1. amorphous InGaZnO4, In atom (with a share of the trapped electrons; neighbours O at 2.10, 2.10, 2.20, 2.29 and 2.42 Å; nearest metal Ga at 3.16 Å; 2.12 Å from the defect) at an O vacancy (charge 0; the missing O was bonded to 1 In, 1 Ga and 1 Zn; nearest metals Ga at 1.8 Å, In at 2.1 Å, Zn at 2.4 Å, Ga at 2.8 Å and Ga at 3.2 Å): r2SCAN meta-GGA (remark: such values missed their lab check, which had only other elements; a learned potential made the glass; it may ionize in a larger cell; the sign means little, as η is near 1) indium-115 quadrupolar coupling C_Q -251 MHz, quadrupolar asymmetry 0.85
2. amorphous In-Ga-Zn oxide (In:Ga:Zn = 2:1:1), In atom (with a share of the trapped electrons; neighbours O at 2.15 and 2.55 Å; H at 2.34 Å; nearest metal Zn at 2.95 Å; 2.34 Å from the defect) at an O vacancy holding one H (charge -1; as H on metal; the missing O was bonded to 1 In, 1 Ga and 1 Zn; nearest metals In at 2.2 Å, In at 2.6 Å, Ga at 3.3 Å, Zn at 3.6 Å and Ga at 3.8 Å): r2SCAN meta-GGA (remark: such values missed their lab check, which had only other elements; a learned potential made the glass; it may ionize in a larger cell; metals trap two of the electrons, and in HSE06 such forms are almost never as stable as charge +1; includes a lasting rearrangement of the glass) indium-115 quadrupolar coupling C_Q -376 MHz, quadrupolar asymmetry 0.08
3. amorphous In-Ga-Zn oxide (In:Ga:Zn = 3:1:1), In atom (neighbours O at 2.12, 2.30, 2.30, 2.35 and 2.35 Å; H at 1.74 Å; nearest metal In at 3.01 Å; 1.74 Å from the defect) at interstitial H (charge -1; as H on metal; nearest metals In at 1.7 Å, In at 2.1 Å, In at 3.1 Å, In at 3.5 Å and Ga at 4.0 Å): LAK on r²SCAN geometries (remark: such values missed their lab check, which had only other elements; a learned potential made the glass; usually not the lowest form at this charge; includes a lasting rearrangement of the glass) indium-115 quadrupolar coupling C_Q -428 MHz, quadrupolar asymmetry 0.29
4. amorphous In-Ga-Zn oxide (In:Ga:Zn = 10:1:1), In atom (bonded to 6 O at 2.13 to 2.26 Å), defect-free, quenched sample 1: r2SCAN meta-GGA (remark: such values missed their lab check, which had only other elements; a learned potential made the glass) indium-115 quadrupolar coupling C_Q 139 MHz, quadrupolar asymmetry 0.40
5. amorphous indium-gallium oxide (2:1 In:Ga), In atom (with a share of the trapped electrons; neighbours O at 2.08, 2.12 and 2.22 Å; nearest metal In at 2.79 Å; 1.71 Å from the defect) at an O vacancy (charge 0; the missing O was bonded to 3 In and 1 Ga; nearest metals In at 1.7 Å, In at 2.0 Å, Ga at 2.2 Å, In at 2.7 Å and Ga at 3.3 Å): r2SCAN meta-GGA (remark: such values missed their lab check, which had only other elements; a learned potential made the glass; includes a lasting rearrangement of the glass; the sign means little, as η is near 1) indium-115 quadrupolar coupling C_Q 296 MHz, quadrupolar asymmetry 0.86
6. amorphous indium gallium zinc oxide with an atomic ratio of In:Ga:Zn = 2:3:1, In atom (neighbours O at 2.07, 2.09, 2.18 and 2.27 Å; H at 1.79 Å; nearest metal Ga at 3.04 Å; 1.79 Å from the defect) at interstitial H (charge -1; as H on metal; nearest metals In at 1.8 Å, In at 2.1 Å, Ga at 2.9 Å, In at 3.0 Å and Ga at 3.4 Å): HSE06 on r²SCAN geometries (remark: such values missed their lab check, which had only other elements; a learned potential made the glass; usually not the lowest form at this charge) indium-115 quadrupolar coupling C_Q 368 MHz, quadrupolar asymmetry 0.35
7. amorphous indium gallium zinc oxide with an atomic ratio of In:Ga:Zn = 4:1:1, In atom (with a share of the trapped electrons; neighbours O at 2.13, 2.20, 2.21 and 2.40 Å; nearest metal Ga at 2.66 Å; 1.93 Å from the defect) at an O vacancy (charge 0; the missing O was bonded to 1 In and 2 Ga; nearest metals Ga at 1.4 Å, In at 1.9 Å, Ga at 2.0 Å, In at 3.5 Å and In at 3.6 Å): r2SCAN meta-GGA (remark: such values missed their lab check, which had only other elements; a learned potential made the glass) indium-115 quadrupolar coupling C_Q -170 MHz, quadrupolar asymmetry 0.71
8. amorphous indium-zinc oxide (5:1 In:Zn), In atom (bonded to 5 O and 1 H; to 5 O without the defect; 2.16 Å from the defect) at interstitial H (charge -1; as H on metal; nearest metals In at 1.9 Å, In at 2.0 Å, In at 2.2 Å, In at 3.2 Å and Zn at 3.3 Å): LAK on r²SCAN geometries (remark: such values missed their lab check, which had only other elements; a learned potential made the glass; usually not the lowest form at this charge) indium-115 quadrupolar coupling C_Q 241 MHz
9. amorphous In2O3, In atom (bonded to 6 O; 3.40 Å from the defect) at interstitial H (charge -1; as H on metal; nearest metals In at 1.8 Å, In at 2.0 Å, In at 3.1 Å, In at 3.4 Å and In at 3.4 Å): HSE06 on r²SCAN geometries (remark: such values missed their lab check, which had only other elements; a learned potential made the glass; usually not the lowest form at this charge; includes a lasting rearrangement of the glass) indium-115 quadrupolar coupling C_Q 79 MHz
10. amorphous indium gallium zinc oxide with an atomic ratio of In:Ga:Zn = 3:1:2, In atom (bonded to 6 O at 2.10 to 2.59 Å), quenched structure 1, no defects: r2SCAN meta-GGA (remark: such values missed their lab check, which had only other elements; a learned potential made the glass) indium-115 quadrupolar coupling C_Q -250 MHz, quadrupolar asymmetry 0.85
11. amorphous indium gallium zinc oxide with an atomic ratio of In:Ga:Zn = 1:1:4, In atom (bonded to 5 O; 3.87 Å from the defect) at interstitial H (charge +1; as a hydroxyl; nearest metals Ga at 2.5 Å, Zn at 2.5 Å, Zn at 2.5 Å, Zn at 2.6 Å and Zn at 2.9 Å): LAK on r²SCAN geometries (remark: such values missed their lab check, which had only other elements; a learned potential made the glass) indium-115 quadrupolar coupling C_Q 245 MHz
12. amorphous In-Ga oxide (In:Ga = 3:1), In atom (bonded to 6 O; 3.76 Å from the defect) at interstitial H (charge -1; as H on metal; nearest metals In at 1.8 Å, In at 2.0 Å, Ga at 2.8 Å, In at 3.0 Å and Ga at 3.1 Å): HSE06 on r²SCAN geometries (remark: such values missed their lab check, which had only other elements; a learned potential made the glass; usually not the lowest form at this charge) indium-115 quadrupolar coupling C_Q 125 MHz